DFT results

Formula & Symmetry & Case & Theory & Site-averaged germanium 3d5/2 XPS binding energy calculated with a core hole [eV] & Maximum Ge 3d5/2 BE difference between sites [eV] \\
\hline
InGe2SbTe5 & P3m1, #156 & - & r²SCAN, with a core hole & 29.69 & 0.12 \\
InGe4SeI2 & P-3m1 & element: Ge & r²SCAN, with a core hole & 29.49 & 1.30 \\